Simulation summary

Q: What does HSE give for Sn4Te5 (space group I4/m)?
A: The calculated band gap is 0.00 eV.

Q: What does HSE give for Ga₄AlP₄Sb (space group Imm2)?
A: The calculated band gap is 1.37 eV.

Task: estimate the OFR2 result for SrMg₃Ag₂ (space group P6/mmm).
Answer: calculated band gap 0.00 eV

Q: What does HSE give for Hg₃CdSSe₃ (space group R3m)?
A: The calculated band gap is 0.00 eV.

Q: What does sX-LDA give for ScZrRuCu (space group F4̄3m) (on the lattice of ScZrRuIr)?
A: The calculated band gap is 0.00 eV.

Q: What does r2SCANh give for SnSiO₄ (space group Cmmm) (+1.5% shear strain between [001] and [010])?
A: The calculated band gap is 3.93 eV.

Task: estimate the GGA-PBEsol result for BeCdGeSO₃ (space group P1).
Answer: calculated band gap 2.00 eV

Q: What does r²SCAN give for SnSi₅ (space group P3m1) (+1.5% biaxial strain in the (0001) plane)?
A: The calculated band gap is 0.37 eV.